Computed values

- Cs2ThI2Br4 (I4/mmm): DFT-PBEsol formation enthalpy -1.9 eV atom⁻¹